initially clean monoclinic WO3(001) with 0.9 HBr per nm² adsorbed, 1.08 nm² cell by r²SCAN+rVV10 (remark: from a provisional projection) -> mean ICOHP per Br-W bond, added Br with 1 W neighbors -2.62 eV, mean bromine–tungsten bond order (ICOBI) for added bromine bound to 1 W 0.47